Simulation summary

tetragonal Mn$_{3}$Co$_{2}$Pt$_{3}$Ni$_{4}$ in P4mm, tetragonal / DFT-PBEsol / average DOS within approximately ±0.4 eV of the Fermi level: 1.267 states/eV per atom / spin polarisation of the electronic states near the Fermi level: 18.60 % / VRH shear modulus G: 104.7 GPa / Young's modulus (Voigt–Reuss–Hill average): 267.6 GPa / elastic stiffness coefficient c$_{11}$: 305.5 GPa / elastic stiffness coefficient c$_{12}$: 154.3 GPa
trigonal PbZnSeTe in P3m1, trigonal, 2D sheet, 1-layer-thick film / DFT (LDA) / electron affinity (EA): 4.6 eV
tetragonal U$_{2}$O$_{2}$Te in I4/mmm, tetragonal, neutral vacant U site, simulation box of 25 atoms / DFT-PBEsol (remark: doubtful) / average DOS within approximately ±0.4 eV of the Fermi level: 1.742 states/eV per atom / spin polarisation of the electronic states near the Fermi level: 92.93 %
α-SnS in Pnma, Ca substituting for Sn, 1 in 16 / BLYP (remark: doubtful: it includes the strain energy of another functional's geometry) / substitution energy: -3.2 eV
orthorhombic Ti$_{2}$O$_{3}$ in Immm, orthorhombic, P replacing O (site 1 of 2), sublattice concentration 1/27 / MACE-MPA-0 (machine-learned potential) / substitution energy: 4.8 eV
Sc2MoSi2 in P4/mbm / DFT-HSE06 / average DOS within approximately ±0.4 eV of the Fermi level: 0.417 states/eV per atom
cubic MnNi$_{2}$O$_{4}$ in Fd$\bar{3}$m, cubic / DFT (LDA) (remark: doubtful) / average DOS within approximately ±0.4 eV of the Fermi level: 0.828 states/eV per atom / spin polarisation of the electronic states near the Fermi level: 11.46 % / max. atomic spin moment m$_{s}$: 2.565 μB
orthorhombic Hf$_{3}$Pt$_{2}$PdZnIn$_{2}$(010) in Amm2, orthorhombic, 19.3 Å slab / DFT-HSE06 (remark: doubtful: it includes the strain energy of another functional's geometry) / γ$_{surf}$: 1.9 J m-2
GaAl3As3Sb in P3m1, (11-20) surface, 4.1 Å film / DFT-HSE06 / electron affinity (EA): 3.5 eV
trigonal Ni$_{3}$Au$_{2}$CuSn$_{6}$(10$\bar{1}$0) in P$\bar{3}$1m, trigonal, 6.1 Å slab / r²SCAN+rVV10 / γ$_{surf}$: 1.2 J m-2
BeAg2SnS4 in I-4, (100) surface, 8.4 Å film / HISS / calculated minimum direct band gap: 2.804 eV
tetragonal PdNi$_{4}$(100) in I4/mmm, tetragonal, 8.9 Å slab / DFT-PBEsol / average DOS within approximately ±0.2 eV of the Fermi level: 1.759 states/eV per atom / spin polarisation of the electronic states near the Fermi level: -78.61 % / max. atomic spin moment m$_{s}$: 0.823 μB
tetragonal Hf$_{3}$NbCN$_{2}$ in I4mm, tetragonal, W replacing Hf (4-fold site), sublattice concentration 1/15 / DFT-PBEsol / substitution energy: 1.6 eV
GdSI, Bi replacing S in a sheet, sublattice concentration 1/12 / HISS (remark: doubtful) / electron affinity (EA): 5.1 eV
trigonal KMnSbCl$_{6}$ in P312, trigonal, neutral Cu interstitial, simulation box of 27 atoms / DFT-HSE06 (remark: doubtful) / calculated max. energy gap near E$_{F}$: 1.680 eV
cubic Mg$_{7}$Sc in Fm$\bar{3}$m, cubic, neutral Mg self-interstitial, supercell of 64 atoms, under scandium-rich conditions / r²SCAN-L (remark: doubtful: it includes the strain energy of another functional's geometry) / energy of formation: 1.4 eV
GdYC4 in Cmmm / MACE-MPA-0 (machine-learned potential) / atomic volume: 14 Å^3/atom
RhPtNi2 in I-4m2, (100) surface, 7.3 Å film / DFT-r2SCAN / γ$_{surf}$: 2.3 J m-2
β-Nb$_{2}$C(11$\bar{2}$0), 5.4 Å slab / DFT-PBEsol / γ$_{surf}$: 3.5 J m-2
Ge-III, substitutional Br (site 1 of 2), sublattice concentration 1/48 / DFT-r2SCAN / lattice parameter a: 5.987 angstrom / lattice parameter c: 7.138 angstrom / mean dopant–neighbour distance over the 4 closest atoms: 3.035 angstrom / relative change in volume per atom: 1.983 %
orthorhombic CdHg$_{2}$Te$_{3}$(110) in F222, orthorhombic, 4.5 Å slab / DFT-r2SCAN (remark: doubtful) / average DOS within approximately ±0.2 eV of the Fermi level: 0.340 states/eV per atom
rhombohedral YSc$_{2}$N in R$\bar{3}$m, rhombohedral, neutral Y on the Sc site, simulation box of 36 atoms / DFT-PBEsol / average outward movement of the atoms coordinating the defect site: 0.042 angstrom / maximum displacement of a host atom from its unrelaxed position: 0.079 angstrom
monoclinic BaAu$_{3}$Si in C2/m, monoclinic, La replacing Ba, sublattice concentration 1/6 / DFT-PBEsol / average DOS within approximately ±0.4 eV of the Fermi level: 0.439 states/eV per atom
trigonal RbGeO$_{6}$I in P312, trigonal / DFT-HSE06 / atomic volume: 16 Å^3/atom
LaCo2P2 in P4/nmm, (100) surface, 4.0 Å film / DFT-HSE06 / magnetization M: 0.7 μB/atom
orthorhombic Sc$_{4}$GaN$_{5}$(010) in Immm, orthorhombic, 8.9 Å slab / SCAN+rVV10 / E$_{vac}$ − E$_{VBM}$: 4.0 eV
triclinic AlNi$_{3}$Te$_{4}$Br$_{4}$ in P1, triclinic / rev-vdW-DF2 / heat of formation: -0.5 eV atom⁻¹
stannite Cu2CdSnSe4 in I-42m, Mn substituting for Cu, 1 in 10 / DFT-PBEsol (remark: doubtful: the moment doesn't fit the electron count, so bands are partly filled on this k-mesh) / calculated HOMO-LUMO gap: 0.000 eV
GaAl4N2As3 in R3m, (11-20) surface, 5.5 Å film / DFT-r2SCAN (remark: doubtful: the cells may differ in a second way, such as a distortion that only some of them made, so their differences needn't come from the stated change) / γ$_{surf}$: 0.5 J m-2
orthorhombic SrSc$_{2}$O$_{4}$ in Cmcm, orthorhombic, Pb replacing Sc, sublattice concentration 1/12 / B3LYP (remark: doubtful) / calculated max. energy gap near E$_{F}$: 1.525 eV
rhombohedral Ni$_{2}$Sn$_{3}$(0001) in R$\bar{3}$c, rhombohedral, 10.9 Å slab / DFT-r2SCAN / average DOS within approximately ±0.2 eV of the Fermi level: 0.596 states/eV per atom
ScAsTe in P4/nmm / DFT-r2SCAN / average DOS within approximately ±0.4 eV of the Fermi level: 0.297 states/eV per atom